First-principles data

We ran RPBE on the (112̄0) face of Fe₅Co₂ (R3̄m, No. 166) and found that its adsorption energy of C by RPBE is 1.52 eV.

We ran the study of doping limits (r2SCAN+rVV10, against HSE06's band edges) on Zn2TeSe (R3m) and found that its n-type doping limit below the conduction-band bottom is -0.16 eV and its p-type doping limit above the valence-band top is -0.71 eV.

We ran r2SCAN on Co₂RuSi₂ (Pmma, No. 51) (remark: the magnetic order is undecided) and found that its magnetic moment is 0.4 μB per atom.

When Ta₄SiC₂ (P6₃/mmc, No. 194) is calculated with r2SCAN, the magnetic moment is 0.0 μB per atom.

When Li₂CoSiO₄ (Pmn2₁, No. 31) is calculated with r2SCAN+U, the magnetic moment is 0.0 μB per atom.

We ran r2SCAN+rVV10 on SbS₂ (C2/m, No. 12) and found that its exfoliation energy is 22.1 meV/Å².

We ran r2SCANh on Ag₈Ge₄OSe₄S₇ (P1, No. 1) and found that its calculated band gap is 1.5 eV.

When the (10-10) surface of ScRuSn (P-62m) is calculated with r2SCAN, the surface energy is 1.5 J/m².